Calculated properties

Q: What does hybrid DFT (HSE06) give for a neutral O vacancy in HgMoO4 in I41/a?
A: The change in total cell magnetization due to one vacancy is 0.00 μ_B.

Q: What does DFT (r2SCAN) give for lithium niobium nitride (LiNbN$_{2}$) in Pnma?
A: The V/N is 12 Å³/atom.

Q: What does HSE06, as a correction to r2SCAN+rVV10 give for the (100) facet of sodium terbium selenide (NaTbSe$_{2}$) in I4$_{1}$/amd (remark: 4f levels left out)?
A: The HSE06 ionization potential is 5.36 eV and the E$_{vac}$ − E$_{C}$ (HSE06) is 2.94 eV.

Q: What does DFT (r2SCAN) give for an O interstitial defect (O$_{\mathrm{i}}$) in scandium hafnium nitride (ScHf$_{5}$N$_{6}$) in C2/m?
A: The interstitial oxygen binding energy is 0.92 eV, the V(host + one O atom) − V(host) is 11.8 Å³ and the net cell magnetic moment change ΔM for one added O atom is 0.00 μ_B.

Q: What does r2SCAN0 give for hafnium tantalum oxide (Hf$_{15}$TaO$_{32}$) in P1 (remark: the magnetic order is undecided)?
A: The maximum on-site magnetic moment is 0.39 μ_B and the spontaneous magnetization is 0.02 T.

Q: What does DFT (r2SCAN) give for the (211) facet of magnesium gallium telluride (MgGa$_{2}$Te$_{4}$) in I$\bar{4}$?
A: The specific surface energy is 0.4 J m⁻².

Q: What does DFT (r2SCAN) give for strontium ruthenium gallium carbide (SrRu$_{2}$Ga$_{2}$C) in P4/mmm?
A: The shear modulus is 96 GPa and the Young's modulus is 234 GPa.

Q: What does hybrid DFT (HSE06) give for olivine-type Mg$_{2}$SnS$_{4}$?
A: The calculated minimum direct energy gap is 3.25 eV and the calculated band gap with SOC is 3.23 eV.
Experimentally, Mg2SnS4 (Pnma) has a band gap of 2.05 eV (orthorhombic, approximate).